First-principles data

We ran DD-PBE0 on HSE06 geometries on a defect pair of substitutional N on the O site and Cu at an interstitial site in sapphire (Al2O3) (charge +3, spin 3/2, about C1 symmetry, nucleus: N with 1 Cu at 1.93 Å and 4 Al at 1.96 to 2.27 Å, part of the defect and with the most spin) and found that its ¹⁴N Fermi contact hyperfine constant is 10.7 MHz, its ¹⁴N dipolar HFCC A_dip (A∥ = A_iso + 2A_dip) is -9.59 MHz and its N↑ − N↓ in the atom's Voronoi cell is 1.091 electrons.
When F on O's site next to N on O's site in monoclinic ZrO2 (P21/c) (charge +1, spin 1/2, on the O site with 3 Zr at a mean 2.09 Å and the O site with 3 Zr at a mean 2.09 Å, about C1 symmetry, nucleus: N with 3 Zr at 2.13 to 2.20 Å, part of the defect and with the most spin) is calculated with r2SCAN on HSE06 geometries (remark: this charge is never the stable one; in a test radical the isotropic part was over 25% off the all-electron value), the ¹⁴N Fermi contact hyperfine constant is 40.5 MHz and the ¹⁴N dipolar HFCC A_dip (A∥ = A_iso + 2A_dip) is 36.2 MHz.
When substitutional Pt on the Al site in 2H-AlN (charge 0, spin 3/2, about C3v symmetry, nucleus: N with 4 Al at 1.89 to 1.91 Å, 3.11 Å from the atom with the most spin) is calculated with HSE06, the ¹⁴N Fermi contact hyperfine constant is 2.00 MHz, the ¹⁴N dipolar HFCC A_dip (A∥ = A_iso + 2A_dip) is 0.49 MHz, the ¹⁴N nuclear quadrupole coupling constant is 0.06 MHz, the N↑ − N↓ in the atom's Voronoi cell is 0.030 electrons, the s-orbital spin population in the atom's PAW sphere is 0.002 electrons and the p-projected spin magnetization within the atom's PAW sphere is 0.018 electrons.
When Ag on Ga's site in wurtzite GaN (P63mc) (charge 0, spin 1, about Cs symmetry, nucleus: N with 3 Ga at 1.89 to 1.92 Å and 1 Ag at 2.13 Å, 3.49 Å from the atom with the most spin, mean of 2 alike) is calculated with PBEsol on HSE06 geometries, the ¹⁴N Fermi contact hyperfine constant is 3.17 MHz, the ¹⁴N dipolar HFCC A_dip (A∥ = A_iso + 2A_dip) is 3.31 MHz, the ¹⁴N nuclear quadrupole coupling constant is -0.80 MHz and the N↑ − N↓ in the atom's Voronoi cell is 0.177 electrons.
We ran DD-PBE0 on HSE06 geometries on substitutional Ni on the B site in c-BN (charge +1, spin 1, about Cs symmetry, nucleus: N with 3 B at 1.55 to 1.56 Å and 1 Ni at 1.77 Å, 1.77 Å from the atom with the most spin) and found that its ¹⁴N Fermi contact hyperfine constant is 0.95 MHz, its ¹⁴N dipolar HFCC A_dip (A∥ = A_iso + 2A_dip) is -3.00 MHz, its ¹⁴N nuclear quadrupole coupling constant is 3.23 MHz and its N↑ − N↓ in the atom's Voronoi cell is -0.074 electrons.
When a defect pair of substitutional N on the O site and substitutional N on the O site in rutile SnO2 (charge +1, spin 1/2, about C1 symmetry, nucleus: N with 1 N at 1.42 Å and 3 Sn at 2.14 to 2.23 Å, part of the defect, 1.42 Å from the atom with the most spin) is calculated with HSE06 (remark: this charge is never the stable one), the ¹⁴N Fermi contact hyperfine constant is 1.36 MHz, the ¹⁴N dipolar HFCC A_dip (A∥ = A_iso + 2A_dip) is 9.67 MHz, the N↑ − N↓ in the atom's Voronoi cell is 0.179 electrons, the s-orbital spin population in the atom's PAW sphere is 0.002 electrons and the p-projected spin magnetization within the atom's PAW sphere is 0.104 electrons.
When a defect pair of substitutional F on the O site and substitutional N on the O site in cubic Y2O3 (Ia-3) (charge +1, spin 1/2, about C1 symmetry, nucleus: N with 4 Y at 2.31 to 2.48 Å, part of the defect and with the most spin) is calculated with r2SCAN on HSE06 geometries (remark: in a test radical the isotropic part was over 25% off the all-electron value), the ¹⁴N Fermi contact hyperfine constant is 36.8 MHz and the ¹⁴N dipolar HFCC A_dip (A∥ = A_iso + 2A_dip) is 35.9 MHz.
When a defect pair of substitutional N on the O site and substitutional Si on the Hf site in HfO2 (Pca21) (charge 0, spin 1/2, on the O site with 3 Hf at a mean 2.10 Å, about C1 symmetry, nucleus: N with 1 Si at 1.83 Å and 2 Hf at 2.24 to 2.29 Å, part of the defect and with the most spin) is calculated with DD-PBE0 on HSE06 geometries (remark: this charge is never the stable one; the electron may be partly the host's own), the ¹⁴N Fermi contact hyperfine constant is 24.8 MHz, the ¹⁴N dipolar HFCC A_dip (A∥ = A_iso + 2A_dip) is 38.5 MHz, the ¹⁴N nuclear quadrupole coupling constant is 4.88 MHz and the N↑ − N↓ in the atom's Voronoi cell is 0.841 electrons.